Mn3Pd5Ni6As7 in P-6 / DFT (PBE) / net moment: 0.25 μB/atom